SnZnSCl2 (space group Cmcm, #63), under uniaxial strain of +1.6% in the [001] direction, other dimensions fixed; LDA; theoretical band gap 2.08 eV